{"formula": "amorphous InGaZnO4 cooled from the melt at 3 K/ps", "case": "O atom (bonded to 3 In and 1 Ga; 2.75 Å from the defect) at an O vacancy (charge +2; the missing O was bonded to 3 Ga; nearest metals Ga at 1.7 Å, Ga at 2.1 Å, Ga at 2.7 Å, Ga at 2.7 Å and In at 3.3 Å)", "xc": "r2SCAN", "remark": "not checked against measurements; a learned potential made the glass; includes a lasting rearrangement of the glass; without the cell's charged background, about 0.2 eV higher per unit of positive charge; with the core hole its sign may differ", "initial-state oxygen 1s core-electron binding energy minus its mean value in the film without defects [eV]": 0.63, "O 1s BE shift (initial state only, same atom, defective minus pristine) [eV]": -0.24}
{"formula": "amorphous Ga-Zn oxide (Ga:Zn = 1:2)", "case": "O atom (bonded to 1 Ga and 3 Zn; 2.91 Å from the defect) at an O vacancy (charge 0; the missing O was bonded to 2 Ga and 1 Zn; nearest metals Ga at 1.6 Å, Ga at 1.6 Å, Zn at 2.9 Å, Zn at 3.4 Å and Zn at 3.4 Å)", "xc": "r2SCAN", "remark": "not checked against measurements; a learned potential made the glass; includes a lasting rearrangement of the glass; with the core hole its sign may differ", "initial-state oxygen 1s core-electron binding energy minus its mean value in the film without defects [eV]": 0.22, "O 1s BE shift (initial state only, same atom, defective minus pristine) [eV]": -0.11}